Calculated properties

| Crystal | Symmetry | Case | Theory | Remark | Result |
|---|---|---|---|---|---|
| a-SiOCN (11 at.% H, Si40O40N18C10H14 supercell) | - | reaction Si-N + H2 → Si-H + H-N of one molecule with one Si-N bond, at one 1.73 Å bond picked for a low transition state, with the attacked Si bonded to 2 O, 1 N and 1 C, and the leaving N to 3 Si at angles of 107° and 135° to the bond, with the molecule beside it, before it reacts | r²SCAN+rVV10 | the glass is a bond-switching model | atoms-in-molecules (AIM) charge on the Si undergoing attack 3.08 e; Bader charge of the leaving nitrogen -2.31 e; Bader effective charge of the attacking H atom from the molecule -0.01 e; QTAIM charge of the transferred H atom 0.01 e |
| oxidative addition reaction PtCl2(CO)2 + CH4 → PtH(CH3)Cl2(CO)2 in the gas phase | - | - | ωB97X-D3(BJ) | - | entropy of activation at 298 K with respect to the free reactants (singlet channel, 1 bar standard state) -121.2 J/(mol K); change in zero-point energy on going from the free reactants to the singlet transition state -3.2 kJ mol⁻¹ |
| Si(111), with one H on each top Si atom, then modified (H replaced by F: 7.8 per nm²) | - | recoil ejection of SiF from the surface, kick along the outward normal to the group SiF as a whole, which has 3 Si-Si bonds to the surface and whose Si lies 1.61 Å below the highest atom, 1.15 nm² cell at 0 K, one trajectory after a recoil of 7.607 eV | r²SCAN molecular dynamics | - | out-of-plane translational kinetic energy of the SiF group at time 9.45 fs 6.70 eV; out-of-plane translational kinetic energy of the SiF group at time 20.08 fs 4.58 eV; out-of-plane translational kinetic energy of the SiF group at time 33.8 fs 2.56 eV; out-of-plane translational kinetic energy of the SiF group at time 50.38 fs 1.90 eV; out-of-plane translational kinetic energy of the SiF group at time 68.99 fs 1.46 eV; out-of-plane translational kinetic energy of the SiF group at time 91.88 fs 1.11 eV |
| Ge | Fd-3m, cubic | Sb dopant on the Ge lattice site at the Shockley partial with 90° between its line and Burgers vector, Burgers vector 1/6⟨112⟩, line along ⟨110⟩, glide plane (111), core structure: glide set, with the double-period reconstruction, one defect per 16.1 Å of line | DFT (r2SCAN) | - | distance between antimony and its closest atom in the bulk, charge +1 2.63 Å; Löwdin atomic charge on Sb in the bulk (q = +1) 0.37 e |